Calculated properties

When a Ga atom (bonded to 4 O; 3.22 Å from the defect) at interstitial H (charge -1; as a hydroxyl; nearest metals Zn at 2.3 Å, Ga at 2.3 Å, In at 2.6 Å, Ga at 2.7 Å and Ga at 3.2 Å) in a-InGaZnO4 is calculated with LAK on r²SCAN geometries (remark: such values missed their lab check; a learned potential made the glass; it may ionize in a larger cell; metals trap two of the electrons, and in HSE06 such forms are almost never as stable as charge +1; includes a lasting rearrangement of the glass), the nuclear quadrupole coupling constant C_Q of ⁷¹Ga is -17.0 MHz.